reaction HF* + O* → OH* + F* on Mo(110) precovered with 6.2 O per nm², surface cell area 1.12 nm² | RPBE//rev-vdW-DF2 (remark: not checked against measurements) | reaction energy (each species adsorbed separately) -0.55 eV
H-passivated Si(100)-2×1 with each dimer atom bonded to one H, reaction Si-H* + SnCl4 → Si-SnCl3* + HCl, 1.18 nm² supercell | optB88-vdW//r²SCAN+rVV10 (remark: not checked against measurements) | reaction energy (from the separated reactants to the separated products) -0.46 eV
loss of one H atom from adsorbed CH3CH2C to the Ru(10-11) surface, leaving CH3CHC* and H* | optB88-vdW//rev-vdW-DF2 (remark: not checked against measurements) | reaction energy (each species adsorbed separately) 0.06 eV
amorphous SiO2 with 4.1 OH/nm², reaction O-H* + Hf(NMe2)4 → O-Hf(NMe2)3* + HNMe2 (Hf(NMe2)4 = tetrakis(dimethylamido)hafnium) at a full inhibitor layer of 2,2,6,6-tetramethyl-3,5-heptanedione (enol) (bound by Hthd + OH* → C11H19O2* + H2O; 1.4 per nm²), less one molecule per cell,, 1.45 nm² supercell | r²SCAN+rVV10 (remark: not checked against measurements; one patch of a glass that a learned potential made; other bonds change too; the slab has a lower form) | reaction energy (from the separated reactants to the adsorbed products) -3.58 eV | reaction energy (from the separated reactants to the separated products) -1.64 eV
elementary step Al(CH2CHCH2)I2* → AlI2* + CH2CHCH2* on RhAl(110) with mixed Al/Rh termination | RPBE//rev-vdW-DF2 (remark: this method puts whole depositions too far uphill; a pose with a barely broken bond is lower) | reaction energy (each species adsorbed separately) -0.02 eV
amorphous Al2O3 with 7.2 OH/nm², reaction [C4H10O3P]* + Mo(CO)6 → [C4H10O3P]Mo(CO)5* + CO at a full inhibitor layer of butylphosphonic acid (bound by BuPO3H2 + OH* → PC4H10O3* + H2O; 5.4 per nm²), 1.11 nm² supercell | ωB97M-V//r²SCAN+rVV10 (remark: not checked against measurements; one patch of a glass that a learned potential made; the reference layer relaxed to a lower form; the slab has a lower form) | reaction energy (from the separated reactants to the separated products) 1.13 eV
the reaction Zn(C2H5)(acac)* → Zn(acac)* + C2H5* on Cu(111), acac: acetylacetonate | RPBE//rev-vdW-DF2 (remark: this method puts whole depositions too far uphill) | reaction energy (each species adsorbed separately) -0.25 eV
W(110) + 5.3 Cl nm⁻² (terrace), etch step *WO2Cl + *Cl → WO2Cl2(g) (the W is an adatom, and takes Cl from the terrace), 1.13 nm² surface cell | r²SCAN+rVV10 (remark: not checked against measurements) | reaction energy (to the separated products) 4.55 eV | reaction energy (to the adsorbed products, before desorption) 1.01 eV | desorption energy of the gaseous product 3.54 eV | reaction energy (to the adsorbed product in its lowest form found) -0.19 eV | desorption energy of the gaseous product (from its lowest adsorbed form found) 4.73 eV
reaction Ta((CH3)3CN)(N(CH3)2)2(NH3)* → Ta((CH3)3CN)(N(CH3)2)2* + NH3* on N-terminated ε-TaN(10-11) | rev-vdW-DF2 (remark: this method puts whole depositions too far uphill) | reaction energy (each species adsorbed separately) -1.35 eV
loss of one I atom from adsorbed SiI2 to the surface, forming SiI* and I*, on Si-terminated TiSi2 (C54) (111) | optB88-vdW//rev-vdW-DF2 (remark: not checked against measurements) | reaction energy (each species adsorbed separately) -0.05 eV
loss of one H atom from adsorbed SiH2CH3 to the Ni(111) surface, leaving SiHCH3* and H* | RPBE//rev-vdW-DF2 (remark: not checked against measurements) | reaction energy (each species adsorbed separately) -0.28 eV
non-crystalline Si2N2O, reaction Si-N + HBr → Si-Br + H-N of one molecule with one Si-N bond, for a single 1.87 Å bond selected for a low-lying final state, target Si attached to 1 O and 3 N, leaving N 3-fold coordinated by Si at 89° and 153° to the bond | r²SCAN on r²SCAN+rVV10 geometries (remark: the same calculation in r2SCAN+rVV10 missed its lab check on reaction energies; a learned potential made the glass) | reaction energy (from the free gas and the empty glass, negative if favourable) -0.53 eV
reaction Ni(iPr-amd)* + H* → Ni* + HiPr-amd* on Ni/Si-terminated NiSi(111), HiPr-amd: N,N'-diisopropylacetamidine, iPr-amd: N,N'-diisopropylacetamidinate | rev-vdW-DF2 (remark: this method puts whole depositions too far uphill) | reaction energy (each species adsorbed separately) 0.31 eV
loss of one H atom from adsorbed C2H5 to the Al/Ir-terminated IrAl(110) surface, leaving CH3CH* and H* | r²SCAN+rVV10//rev-vdW-DF2 (remark: not checked against measurements) | reaction energy (each species adsorbed separately) -0.23 eV
SiH2CH3* dissociation to CH3* and SiH2* on the silicon-terminated hexagonal MoSi2(10-11) surface | r²SCAN+rVV10//rev-vdW-DF2 (remark: not checked against measurements) | reaction energy (each species adsorbed separately) -0.20 eV
formation of surface-bound CHCCHCHCHC from adsorbed cyclo[C(CH)CCHCHCH] on the Si termination of IrSi(011) (lattice constants b < a < c) | rev-vdW-DF2 (remark: not checked against measurements) | reaction energy (each species adsorbed separately) 0.92 eV
amorphous HfO2 with 6.7 OH per nm², reaction [C2H5S]* + HfCp(NMe2)3 → NMe2* + [C2H5S]Hf(C5H5)(NMe2)2 (HfCp(NMe2)3 = (cyclopentadienyl)tris(dimethylamido)hafnium) at a full inhibitor layer of ethanethiol (bound by EtSH + OH* → C2H5S* + H2O; 3.3 per nm²), less one molecule per cell,, 1.19 nm² cell | r²SCAN+rVV10 (remark: not checked against measurements; one patch of a glass that a learned potential made; the separated products may be too high) | reaction energy (from the separated reactants to the separated products) 0.24 eV
H-passivated 4H-SiC(0001) with one H atom per top-layer Si, reaction Si-H* + MoOCl4 → Si-(MoOCl4·H)*, 0.98 nm² supercell | HSE06-D3(BJ)//r²SCAN+rVV10 (remark: not checked against measurements; on the hexagonally stacked one of this polytype's two terraces) | reaction energy (from the separated reactants to the adsorbed products) -0.81 eV
hydroxylated m-ZrO2(-111) with 4.5 bridging OH/nm², reaction Mo(CO)6 → MoC6O6* (in which its C bonds to the surface's O), 1.33 nm² supercell | rev-vdW-DF2//r²SCAN+rVV10 (remark: not checked against measurements) | reaction energy (from the separated reactants to the adsorbed products) -0.30 eV
bare (100) face of TiN, reaction HfCpCl3 → C5H4Cl3Hf* + H* (by C-H scission, with the H going to the surface's N; HfCpCl3 = trichloro(cyclopentadienyl)hafnium), 1.16 nm² supercell | optB88-vdW//r²SCAN+rVV10 (remark: not checked against measurements) | reaction energy (from the separated reactants to the adsorbed products) -1.40 eV
the reaction Rh(PF3)4* → Rh(PF3)3* + PF3* on Rh(111) | optB88-vdW//rev-vdW-DF2 (remark: this method puts whole depositions too far uphill; a bond is so stretched that an adsorbate may be little more than its pieces) | reaction energy (each species adsorbed separately) -1.65 eV
the reaction SiF2I* → SiFI* + F* on Ni-terminated δ-Ni2Si(100) (axes b < a < c) | rev-vdW-DF2 (remark: not checked against measurements; a bond is so stretched that an adsorbate may be little more than its pieces; an adsorbate has partly split) | reaction energy (each species adsorbed separately) 0.63 eV
bare Co(0001), reaction HfCp(OMe)3 → Hf(C5H5)(OMe)2* + OMe* (HfCp(OMe)3 = (cyclopentadienyl)trimethoxohafnium), 0.84 nm² cell | RPBE//r²SCAN+rVV10 (remark: not checked against measurements) | reaction energy (from the separated reactants to the adsorbed products, with the surface annealed) 0.90 eV
elementary step cyclo[CCCH2CH2CCCH2CH2]* + O* -> cyclo[CCCH2CH2CCCH2CH]* + OH* on the Ir(211) surface | r²SCAN+rVV10//rev-vdW-DF2 (remark: not checked against measurements) | reaction energy (each species adsorbed separately) -0.24 eV
the reaction cyclo[CH(SiI)CHCHCHCH]* → cyclo[CH(Si)CHCHCHCH]* + I* on Si-terminated Mo3Si(110) | RPBE//rev-vdW-DF2 (remark: not checked against measurements) | reaction energy (each species adsorbed separately) -0.36 eV